DFT results

[r2SCAN+rVV10] BaMg2I6(0001) (P-31m, no. 162): surface energy = 0.1 J m⁻²
[DFT-PBE] LiMgHf2Al2 (P-4m2), (110) surface: surface energy = 1.2 J m⁻²
[r2SCAN+rVV10] iridium diboride (IrB2) (I4/mmm, no. 139), (101) surface plane: surface energy = 1.4 J m⁻²
[r2SCAN+rVV10] BaZnBiSb(118) (I4/mmm, no. 139): surface energy = 0.7 J m⁻²
[DFT (r2SCAN)] BaNiSi (Pnma), (100) surface, no spin: surface energy = 0.8 J m⁻²
[rev-vdW-DF2] Ca4PbI4(20-3) (C2/m, no. 12): surface energy = 0.2 J m⁻²
[DFT (r2SCAN)] Pt5Si (I4/mcm), (103) surface: surface energy = 1.5 J m⁻²
[DFT (r2SCAN)] AcThB2C2(001) (C2/m, no. 12): surface energy = 1.2 J m⁻²
[DFT (r2SCAN)] Li2Lu2Cu2P3(0001) (R-3m, no. 166): surface energy = 0.2 J m⁻²
[DFT-PBE] ThRu3B2 (P6/mmm), (20-21) surface: surface energy = 2.0 J m⁻²
[DFT (r2SCAN)] Cs2Pd3Bi(0001) (R-3m, no. 166) (remark: perhaps lowered by a distortion): surface energy = 0.2 J m⁻²
[r2SCAN+rVV10] LaSbTe (I4/mmm), (001) surface: surface energy = 0.5 J m⁻²